Q: What does r2SCAN give for ditantalum pentoxide (Ta2O5) (space group C2/m, No. 12) (+2% biaxial strain parallel to (100), zero out-of-plane strain) (remark: without LO-TO splitting)?
A: The top zone-centre optical mode is 962 cm-1.